crystal  space group  case  functional  remark  result
gas-phase EI fragmentation pathway RuFCl3 + e⁻ → RuFCl2 + Cl⁺ + 2e⁻  -  -  PBE0-D3(BJ)//ωB97X-D3(BJ)  not checked against measurements; a ground state's spin is unsure  thermochemical threshold energy at 0 K 15.27 eV
amorphous phase of In-Ga-Zn-O with 3:2:1 cation stoichiometry  -  In atom (neighbours O at 2.00, 2.12, 2.16 and 2.19 Å; nearest metal Ga at 2.83 Å; 1.94 Å from the defect) at an O vacancy (charge +1; the missing O was bonded to 3 In and 1 Ga; nearest metals Ga at 1.5 Å, In at 1.9 Å, In at 2.3 Å, In at 2.9 Å and Ga at 3.7 Å)  r2SCAN  not checked against measurements; a learned potential made the glass; this method's Ga and In couplings were 30 to 70% too small in two measured radicals; the isotropic part lacks core polarization; this form is never the stable one in HSE06  isotropic ¹¹⁵In hyperfine coupling 786 MHz; principal ¹¹⁵In hyperfine value (smallest in size) 727 MHz; principal ¹¹⁵In hyperfine value (middle in size) 731 MHz; principal ¹¹⁵In hyperfine value (largest in size) 900 MHz
fluorine substituting for oxygen in amorphous gallium zinc oxide with Ga:Zn = 1:5  -  Fermi level at the conduction band minimum, against ½F2 and ½O2  DD-PBE0  a learned potential made the glass; not checked against measurements  standard deviation over sites of the formation energy (charge +1) 0.32 eV
4H-SiC  -  complex formed by fluorine incorporated on the carbon sublattice and boron incorporated on the carbon sublattice, 4H polytype, charge +2, on the C site with 4 Si at 1.89 Å and the C site with 4 Si at 1.88 to 1.90 Å, atom: Si with 2 C at 1.82 to 1.83 Å and 1 B at 1.84 Å, 1.8 Å from the defect  r2SCAN ΔSCF  such values missed their lab check; the frozen core may make Si's shifts 10 to 20% too large  core-level Si 2p binding-energy shift (relative to the same site in the perfect crystal) 0.54 eV; core-level Si 2p binding-energy shift (relative to the mean over Si's sites in the perfect crystal) 0.52 eV; initial-state part of the Si 2p shift (relative to the same site in the perfect crystal) 0.80 eV; final-state (screening) part of the Si 2p shift (relative to the same site in the perfect crystal) -0.26 eV
gaseous MgEt2⁺  -  doublet, cation of: diethylmagnesium  ωB97X-D3(BJ)  -  zero-point energy 3.419 eV
unimolecular gas-phase decomposition of the rearranged TeO2F monocation to TeOF + O⁺  -  -  ωB97M-V//ωB97X-D3(BJ)  not checked against measurements  dissociation energy at 0 K 6.34 eV
gas-phase dissociation Ge(O)Me2⁺ → GeMe2 + O⁺  -  -  ωB97M-V//ωB97X-D3(BJ)  not checked against measurements; a structure keeps a stray imaginary mode  dissociation energy at 0 K 9.70 eV
a free-standing (001) film of 6 cation layers cut from polar orthorhombic (Pca21) Hf0.5Zr0.5O2  -  polar axis c, Hf and Zr in alternate planes, 1×2 cell, with 3 × (OH⁻ added on the positive face and H⁺ added on the negative face) per 53 Å² cell  r2SCAN+rVV10  not checked against measurements; sensitive to the arrangement of H; the k-mesh can miss a band edge  electron affinity (from the bulk band edge, polarization's positive face) 2.79 eV; electron affinity (from the bulk band edge, polarization's negative face) 2.13 eV
an isolated pair of neutral Mg and Rh atoms  -  lowest electronic state found, head-on collision, by centre-of-mass energy  scalar-relativistic ωB97M-V  not checked against measurements  distance of closest approach (at 1000 eV) 0.507 Å; distance of closest approach (at 3000 eV) 0.3375 Å
Cu  Fm-3m, No. 225  substitutional Ru-Ru pair on Cu sites, 108-site supercell  PBEsol on rescaled r2SCAN geometries  not checked against measurements; the interaction reaches far, so further shells and periodic images may matter; only an order of magnitude, with no vibrational entropy  log10 of the equilibrium pairing constant (the pairs' concentration over the product of the lone atoms', all per host atom, in dilute solution at 100 °C) 5.1; log10 of the equilibrium pairing constant (the pairs' concentration over the product of the lone atoms', all per host atom, in dilute solution at 400 °C) 3.2
pristine (100) surface of TiN  -  reaction HfCp2Me2 → Hf(C5H5)Me2* + C5H5* (HfCp2Me2 = bis(cyclopentadienyl)dimethylhafnium), 1.16 nm² cell, gas at 10 Pa  transition-state theory on r2SCAN+rVV10  this method missed its lab check on sticking probabilities  Arrhenius activation energy of the reaction from the adsorbed state (250 °C) 1.26 eV; log10 of the prefactor of the reaction from the adsorbed state in s⁻¹ (250 °C) 12.2; log10 of the rate constant of the reaction from the adsorbed state in s⁻¹ (250 °C) 0.0; log10 of the reverse rate constant in s⁻¹ (250 °C) -1.1; log10 of the forward rate per site in s⁻¹, ignoring the reverse reaction (250 °C) -5.3
monoclinic ZrO2, space group P21/c, doped with magnesium (6.25% of cation sites) and containing 3.12% compensating oxygen vacancies  -  clamped to the polar phase's (001) plane at -2% biaxial strain, in its own lowest orientation, one quasi-random Zr30Mg2O62 cell  r2SCAN+rVV10  -  mean Born effective charge of Mg 2.25 e; mean Born effective charge of Zr 5.23 e; mean Born effective charge of O -2.60 e
Ru(10-15) with adsorbed CH2C(C)O  -  -  optB88-vdW//rev-vdW-DF2  the same calculation in rev-vdW-DF2 missed its lab check  formation energy (against CH4(g), H2O(g) and H2(g)) 2.00 eV
isolated Na⁰–Kr⁰ atom pair  -  lowest electronic state found, relative to the separate atoms  scalar-relativistic r2SCAN  not checked against measurements  interaction energy (1.8 Å apart) 4.955 eV; interaction energy (2 Å apart) 2.431 eV; interaction energy (2.2 Å apart) 1.212 eV; interaction energy (2.4 Å apart) 0.626 eV; interaction energy (2.6 Å apart) 0.341 eV; interaction energy (2.8 Å apart) 0.198 eV
a-Al2O3 with an OH site density of 7.2 sites/nm²  -  reaction [C5H7O2]* + Mo(MeCp)(CO)2(NO) → [C5H7O2]Mo(MeCp)(CO)(NO)* + CO (Mo(MeCp)(CO)2(NO) = dicarbonyl(methylcyclopentadienyl)(nitrosyl)molybdenum) at a full inhibitor layer of acetylacetone (enol) (bound by Hacac + OH* → C5H7O2* + H2O; 3.6 per nm²), less one molecule per cell,, 1.11 nm² cell  rev-vdW-DF2//r2SCAN+rVV10  not checked against measurements; one patch of a glass that a learned potential made; the slab has a lower form  reaction energy (from the separated reactants to the adsorbed products) 1.65 eV; reaction energy (from the separated reactants to the separated products) 1.59 eV
amorphous phase of In-Ga-Zn-O with 1:3:6 cation stoichiometry  -  Zn atom (with a share of the trapped electrons; neighbours O at 1.93 and 1.98 Å; nearest metal Zn at 2.47 Å; 1.63 Å from the defect) at an O vacancy holding one H (charge -1; as H on metal; the missing O was bonded to 1 Ga and 3 Zn; nearest metals Zn at 1.4 Å, Zn at 1.4 Å, Zn at 1.6 Å, Zn at 3.4 Å and Zn at 3.4 Å)  r2SCAN  not checked against measurements; a learned potential made the glass; metals trap two of the electrons, and in HSE06 such forms are almost never as stable as charge +1; without the cell's charged background, about 0.2 eV higher per unit of positive charge; with the core hole its sign may differ  initial-state Zn 1s binding-energy shift (relative to its element's mean in the defect-free film) 0.88 eV; initial-state Zn 1s binding-energy shift (relative to the same atom without the defect) 0.62 eV